Simulation summary

reaction acac* → CH3C(CH)O* + CH3CO* on Mo(110), acac: acetylacetonate; optB88-vdW//rev-vdW-DF2 (remark: not checked against measurements); reaction energy (each species adsorbed separately): -0.31 eV
Si3N4(0001) (β phase) covered by NH2 at 6.0 per nm² and NH at 6.0 per nm², etch step F2(g) → 2 F (near the surface, with no covalent bond to it), with none of the surface's bonds parted (the first reaction of F2 near the Si-N back bond of (*N)2SiF2; once the site has reacted with 1 HF; the site also has a dative bond to *NH2), simulation cell with a 1.50 nm² cross-section parallel to the surface; RPBE//r2SCAN+rVV10 (remark: not checked against measurements; its electronic state is in doubt); reaction energy (from the separated reactants to the product): -1.24 eV
step from cyclo[C(C(C)(CH2))CHCHC(CH2)CHCH]* and O* (initial state) to cyclo[C(C(C)(CH))CHCHC(CH2)CHCH]* and OH* (final state) on the Ru(0001) facet; RPBE//rev-vdW-DF2 (remark: not checked against measurements); reaction energy (each species adsorbed separately): 0.97 eV
the reaction (MeCp)* → cyclo[C(CH2)CHCHCHCH]* + H* on Ir(211); optB88-vdW//rev-vdW-DF2 (remark: not checked against measurements); reaction energy (each species adsorbed separately): -0.44 eV
the reaction CH2COH* → CHCOH* + H* on Rh(111); RPBE//rev-vdW-DF2 (remark: not checked against measurements); reaction energy (each species adsorbed separately): -0.33 eV
elementary step CH3NH* → CH3* + NH* on Si-terminated PtSi(011) (b < a < c setting); r2SCAN+rVV10//rev-vdW-DF2 (remark: not checked against measurements; the surface itself rearranges); reaction energy (each species adsorbed separately): -0.15 eV
a-Ta2O5 with an OH site density of 4.7 sites/nm², reaction O-H* + hexyne → O-(hexyne·H)* (hexyne = 3-hexyne), cell footprint 1.27 nm²; optB88-vdW//r2SCAN+rVV10 (remark: not checked against measurements; one patch of a glass that a learned potential made; the slab has a lower form); reaction energy (from the separated reactants to the adsorbed products, with the surface annealed): -1.83 eV
the reaction W(OH)F4* → WOF4* + H* on Si-terminated tetragonal WSi2(112); RPBE//rev-vdW-DF2 (remark: this method puts whole depositions too far uphill); reaction energy (each species adsorbed separately): -0.45 eV
bare GaN(10-10), etch step HBr(g) → Br (on 1 Ga) + H (on 1 N) (HBr splitting its H-Br bond, starting over Ga and N), 0.99 nm² cell; r2SCAN+rVV10 (remark: not checked against measurements); reaction energy (from the separated reactants to the product): -3.30 eV
reaction of Al(N(CH3)2)2* with TaF5* to form Al(N(CH3)2)2F* and TaF4* on Al-terminated Al3Ta(110); RPBE//rev-vdW-DF2 (remark: this method puts whole depositions too far uphill); reaction energy (each species adsorbed separately): -0.90 eV
ordinary-density a-SiO2 constructed with a bond-switching algorithm, reaction Si-O + HF → Si-F + H-O of one molecule with one Si-O bond, minimum over the sampled bonds of this type; r2SCAN+rVV10 (remark: this method missed its lab check on reaction energies; the glass is a bond-switching model); reaction energy (from the free gas and the empty glass, negative if favourable): -1.28 eV
reaction CN* → C* + N* on Si-terminated C54-TiSi2(111); RPBE//rev-vdW-DF2 (remark: not checked against measurements; the surface itself rearranges); reaction energy (each species adsorbed separately): -1.11 eV
surface reaction CH2C(a) → CHC(a) + H(a) on the Si termination of HfSi(210) (unit cell axes b < c < a); RPBE//rev-vdW-DF2 (remark: not checked against measurements); reaction energy (each species adsorbed separately): 0.74 eV
fragmentation Ta(HBr)NBr(a) → TaNBr(a) + HBr(a) on (10-11)-oriented ε-TaN with nitrogen termination; optB88-vdW//rev-vdW-DF2 (remark: this method puts whole depositions too far uphill); reaction energy (each species adsorbed separately): -0.32 eV
surface reaction H2O(ads) + Cl(ads) → HCl(ads) + OH(ads) on Ni-terminated δ-Ni2Si(100) in the b < a < c setting; r2SCAN+rVV10//rev-vdW-DF2 (remark: not checked against measurements); reaction energy (each species adsorbed separately): 0.83 eV
a-Al2O3 with an OH site density of 7.2 sites/nm², reaction O-H* + WCl5 → O-WCl4* + HCl at a full inhibitor layer of acetylacetone (enol) (bound by Hacac + OH* → C5H7O2* + H2O; 3.6 per nm²), cell footprint 1.11 nm²; optB88-vdW//r2SCAN+rVV10 (remark: not checked against measurements; a surface atom is drawn up, over an unknown barrier; one patch of a glass that a learned potential made; the slab has a lower form); reaction energy (from the separated reactants to the adsorbed products): -0.62 eV; reaction energy (from the separated reactants to the separated products): -0.39 eV
the reaction CH3CH* → CH3C* + H* on Al-terminated γ-TiAl(110); r2SCAN+rVV10//rev-vdW-DF2 (remark: not checked against measurements; the slab's lower magnetic state isn't used); reaction energy (each species adsorbed separately): -0.43 eV
H2O(a) + O(a) → 2 OH(a) step at the Al3Ti(110) surface terminated by Al atoms; RPBE//rev-vdW-DF2 (remark: not checked against measurements); reaction energy (each species adsorbed separately): -0.26 eV
otherwise H-covered Si(001)-2×1, with its top layer of Ge, reaction Cl* + H* → HCl(g) (recombinative desorption; both atoms leave one Ge atom) with both atoms from the first of two neighbouring top atoms that aren't dimerised (GeH-Cl and GeH-H), 2.36 nm² cell; r2SCAN+rVV10 (remark: not checked against measurements); reaction energy (to the separated products): 1.47 eV; reaction energy (to the adsorbed products, before desorption): 1.25 eV; desorption energy of the gaseous product: 0.22 eV
Cl-covered Si(001)-2×1, reaction Ge2H6(g) + Cl* → GeH3* + GeH3Cl(g) (exchange with a surface group; the two bonds swap partners) at a surface Si atom, 2.36 nm² cell; RPBE//r2SCAN+rVV10 (remark: not checked against measurements; other bonds change too; the product isn't quite the equation's); reaction energy (from the separated reactants to the separated products): 1.47 eV; reaction energy (from the separated reactants to the adsorbed products, before desorption): 2.71 eV
Mo(NH3)Cl5* dissociation to Mo(NH3)Cl4* and Cl* on the Mo/N termination of β-Mo2N(001); r2SCAN+rVV10//rev-vdW-DF2 (remark: this method puts whole depositions too far uphill; may include the slab's own magnetism); reaction energy (each species adsorbed separately): -2.70 eV
a-HfO2 with an OH site density of 6.7 sites/nm², reaction MoCl5 → MoCl4* + Cl* at a full inhibitor layer of acetic acid (bound by AcOH + OH* → C2H3O2* + H2O; 6.7 per nm²), less one molecule per cell,, cell footprint 1.19 nm²; HSE06-D3(BJ)//r2SCAN+rVV10 (remark: not checked against measurements; one patch of a glass that a learned potential made; other bonds change too); reaction energy (from the separated reactants to the adsorbed products): 0.36 eV
W(CH3)2* + O* → W(CH2)(CH3)* + OH* on W(110); rev-vdW-DF2 (remark: this method puts whole depositions too far uphill); reaction energy (each species adsorbed separately): 1.09 eV
amorphous WO3 surface bearing 4.1 OH groups per square nanometer, a model of the native oxide on W metal, reaction Ru(tmm)(CO)3 → Ru(tmm)(CO)2* + CO (Ru(tmm)(CO)3 = tricarbonyl(trimethylenemethane)ruthenium) at a full inhibitor layer of butylphosphonic acid (bound by BuPO3H2 + OH* → PC4H10O3* + H2O; 1.4 per nm²), less one molecule per cell,, cell footprint 1.46 nm²; optB88-vdW//r2SCAN+rVV10 (remark: not checked against measurements; one patch of a glass that a learned potential made); reaction energy (from the separated reactants to the adsorbed products): 0.35 eV; reaction energy (from the separated reactants to the separated products): 0.69 eV
OH/4H-SiC(0001) (one OH on every first-layer Si), reaction O-H* + MoF6 → O-MoF5* + HF, cell footprint 0.98 nm²; r2SCAN+rVV10 (remark: not checked against measurements; on the hexagonally stacked one of this polytype's two terraces); reaction energy (from the separated reactants to the adsorbed products): -0.44 eV; reaction energy (from the separated reactants to the separated products): 0.03 eV; desorption energy of the gaseous product: 0.47 eV
reaction MoOCl4* + SiH3* → MoOCl3* + SiH3Cl* on Si-terminated hexagonal MoSi2(10-11); r2SCAN+rVV10//rev-vdW-DF2 (remark: this method puts whole depositions too far uphill); reaction energy (each species adsorbed separately): 0.58 eV
SiI3N(CH3)2_ads → SiI2N(CH3)2_ads + I_ads on silicon-terminated NbSi2(10-12); RPBE//rev-vdW-DF2 (remark: not checked against measurements); reaction energy (each species adsorbed separately): -1.54 eV
the reaction Co(iPr-amd)* → Co* + iPr-amd* on Co(0001), iPr-amd: N,N'-diisopropylacetamidinate; rev-vdW-DF2 (remark: this method puts whole depositions too far uphill); reaction energy (each species adsorbed separately): 0.10 eV
reaction cyclo[CH(Si)CHCHCHCH]* → (Cp)* + Si* on Si-terminated CoSi2(111); rev-vdW-DF2 (remark: not checked against measurements); reaction energy (each species adsorbed separately): 0.22 eV
H-containing amorphous SiBCN (8 at.% H, simulated as Si28B24N54C8H10), reaction Si-C + H2O → Si-OH + H-C of one molecule with one Si-C bond, minimum over the sampled bonds of this type; PBE0-D3(BJ) on r2SCAN+rVV10 geometries (remark: the same calculation in r2SCAN+rVV10 missed its lab check on reaction energies; the glass is a bond-switching model; this glass's gap and easiest reactions may be those of defects); reaction energy (from the free gas and the empty glass, negative if favourable): -1.45 eV
transfer of one H atom from adsorbed cyclo[CH2CH2CH2CH2CHCH] to the surface, giving cyclo[CH2CH2CH2CHCHCH]*, on the silicon-terminated (110) facet of Mo3Si; r2SCAN+rVV10//rev-vdW-DF2 (remark: not checked against measurements); reaction energy (each species adsorbed separately): -0.11 eV
the reaction PH* → H* + P* on Si-terminated IrSi(011) (axes b < a < c); RPBE//rev-vdW-DF2 (remark: not checked against measurements); reaction energy (each species adsorbed separately): 0.09 eV